Calculated properties

crystal, symmetry, system, functional, remark, result
Ti(NMe2)4 adsorbed on bare Ni(111), -, "coverage 1.20 per nm², intact", rev-vdW-DF2, the same calculation in r2SCAN+rVV10 missed its lab check, adsorption energy (negative if bound) -2.05 eV
rhombohedral GaInZnO4, R3m, "chromium dopant on an indium site (CrIn), ordered supercell, charge state 0, 3 unpaired spins, 1E+20 defects/cc, isotropic average", PBEsol (partly with r²SCAN force constants) + T-matrix and Boltzmann transport, "the same calculation in r2SCAN missed its lab check; leaves out scattering by the defect's spin or reorientation; the real, disordered material conducts heat much less well", lattice thermal conductivity κ_L at 300 K in the mass-only approximation for defect scattering 22.2 W/m·K; lattice thermal conductivity at 300 K with defect scattering from force-constant changes only 22.5 W/m·K
gaseous InMe(dmae)⁺, -, "singlet, cation of: (2-dimethylaminoethoxo)(methyl)indium", ωB97X-D3(BJ), -, ZPE correction 4.978 eV
amorphous In-Ga-Zn oxide (In:Ga:Zn = 2:2:1), -, "O atom (bonded to 2 In and 1 Ga; 3.90 Å from the defect) at interstitial H (charge +1; as a hydroxyl; nearest metals Zn at 2.3 Å, In at 2.5 Å, Zn at 2.6 Å, In at 2.6 Å and In at 2.8 Å)", LAK on r²SCAN geometries, such values missed their lab check; a learned potential made the glass, ¹⁷O quadrupole coupling constant (C_Q) 2.74 MHz
gas-phase ion-pair formation e⁻ + AsMe2 → AsMe⁺ + CH3⁻ + e⁻, -, -, PBE0-D3(BJ)//ωB97X-D3(BJ), not checked against measurements, thermochemical threshold at 0 K 11.21 eV
"amorphous Al2O3 with 7.2 OH per nm², carrying the product of O-H* + Ru(PhEt)(Et-chd) → O-Ru(PhEt)(Et-chd·H)*", -, "reaction Ru(PhEt)(Et-chd·H)* + H2 → RuH(PhEt)(Et-chd·H)* + H* (with that H on an atom that held the fragment), 1.11 nm² cell", r²SCAN+rVV10, one patch of a glass that a learned potential made; the reference surface relaxed to a lower form; the slab has a lower form; the surface rearranged as it relaxed, net Bader charge of the reacting O atom at the TS -1.66 e; net Bader charge of the reacting Ru atom at the TS 0.83 e
"amorphous SiO2 with a methylated surface, used as a model of SiOCH, having 2.8 Si-CH3 and 1.4 OH per square nanometer", -, "triisobutylaluminium adsorbed, cell footprint 1.45 nm²", transition-state theory on HSE06-D3(BJ)//r²SCAN+rVV10, not checked against measurements; crowded by its periodic images; one patch of a glass that a learned potential made; the slab may have a lower form, "E_a(molecular desorption, 250 °C) in the Arrhenius rate law 1.29 eV; log10 of the molecular desorption rate constant in s⁻¹ at 150 °C 4.6; log10 of the molecular desorption rate constant in s⁻¹ at 250 °C 7.5; log10 of the molecular desorption rate constant in s⁻¹ at 350 °C 9.5; log10 of the molecular desorption rate constant in s⁻¹ at 450 °C 10.9"
uncovered Mo(110) vs. NH2/NH-terminated amorphous Si3N4 (4.3 and 4.3 per nm² respectively), -, "initial uptake of bis(ethylbenzene)molybdenum after the inhibitor (dimethylamino)trimethylsilane (100 Pa; a full layer wherever it stays), 10 Pa precursor partial pressure", transition-state theory on optB88-vdW//r²SCAN+rVV10 (no better than guessing on published processes), "r2SCAN+rVV10 missed its lab check on sticking probabilities; first steps on ideal surfaces, not a film's selectivity; one patch of a glass that a learned potential made; the slab has a lower form; this approach missed its lab check on selectivity; uptake on Mo(110) is rough; uptake on Si3N4 is rough", log10[uptake rate on Mo(110) / uptake rate on Si3N4] at 150 °C 4.8; log10[uptake rate on Mo(110) / uptake rate on Si3N4] at 250 °C 4.0; log10[uptake rate on Mo(110) / uptake rate on Si3N4] at 350 °C 3.5
β-Si3N4(0001) with NH2 and NH coverages of 6.0 and 6.0 nm⁻², -, "band of the rock of NH2 bonded to Si (one mode per cell) at the reacting site after the step N-H* + SiMe2(NMe2)2 → N-SiMe(NMe2)2* + CH4, cell covering 1.5 square nanometres", rev-vdW-DF2, such values missed their lab check in r2SCAN+rVV10; the product may have lower forms, ω_harm 914 cm⁻¹
antiparallel BL SnS2 in the AbC AcB → AbC BaC sliding transition, -, "anion sites in capitals, lowest plane first, at a biaxial strain of -4%", r²SCAN+rVV10, this method missed its lab check, shear domain wall width (Frenkel-Kontorova model) 4.56 nm
h-BN, P63/mmc, "pair made of the hydrogen interstitial and the hydrogen interstitial (H_i–H_i), at the measured lattice, charge 0, atom: B with 3 N at 1.45 Å, 2.3 Å from the defect", r²SCAN ΔSCF, "such values missed their lab check, which had only other elements", B 1s core-level binding energy shift from the defect-free crystal 0.02 eV; initial-state B 1s binding-energy shift with respect to the pristine crystal 0.05 eV; screening contribution to the B 1s binding-energy shift with respect to the pristine crystal -0.03 eV
Al(dmap)Cl adsorbed on Al-terminated θ-CuAl2(001), -, dmap: 1-dimethylamino-2-propoxide, RPBE//rev-vdW-DF2, the same calculation in rev-vdW-DF2 missed its lab check, "formation energy (against Al(s), CH4(g), H2O(g), NH3(g), HCl(g) and H2(g)) 2.85 eV"
Si substituting for Al at the Σ5 (210)[001] symmetric tilt grain boundary in L12 Al3Sc, -, one solute atom per 1.12 nm², RPBE, not checked against measurements, "E_seg,min (from a substitutional site in bulk Al3Sc, negative if bound) -0.47 eV"
cyclo[CCH(O)CH2CH2CCHCH2CH]* → CCHCH2CHCCH2CH2CHO* on Ir(111), -, -, harmonic transition-state theory on RPBE//rev-vdW-DF2, -, log10 of the forward rate coefficient in s⁻¹ at 200 °C 4.9; log10 of the forward rate coefficient in s⁻¹ at 300 °C 6.5; log10 of the forward rate coefficient in s⁻¹ at 400 °C 7.6; log10 of the reverse rate constant in s⁻¹ at 300 °C 5.3
"Al,Gd-codoped t-ZrO2 (P42/nmc) with 6.25% Al and 6.25% Gd on the cation sublattice and 3.12% of O sites vacant for charge compensation", -, "fully relaxed, single Zr28Al2Gd2O62 SQS", HSE06, not checked against measurements, "smallest pseudocubic lattice constant 5.074 Å; pseudocubic lattice parameter b_pc, with a_pc ≤ b_pc ≤ c_pc 5.119 Å; max(a_pc, b_pc, c_pc) 5.137 Å"
Al(N(CH3)2)(CH3)2 adsorbed on Al-terminated γ-TiAl(110), -, -, rev-vdW-DF2, "some starts fell apart, so it may be short-lived", longest carbon-nitrogen bond length in the adsorbate 1.48 Å